Simulation summary

Formula; Symmetry; Case; Theory; Result
CrSi (chromium monosilicide); P21/c; -; MGGAC; near-Fermi-level density of states (DOS, window half-width ≈ 0.2 eV) 0.585 states/eV per atom
GeSe2 (germanium diselenide); C2/c; on the lattice of SiSe2; r²SCAN; "avg. NN distance rNN 2.350 Å; average Ge-site bond length (4 nearest neighbors) 2.361 Å"
Sr2Ca2MgCdP4; Cm; +1% uniaxial strain along [100]; GGA-PBEsol; "hole effective mass mh* harmonically averaged over directions 0.371 m_e; strain energy 0.482 meV/atom; uniaxial normal stress (compression negative) 0.675 GPa"
magnesium manganese selenide (MgMnSe2); P-4m2; at 6 GPa; LMBJ; maximum spin magnetic moment on a single atom 4.197 μ_B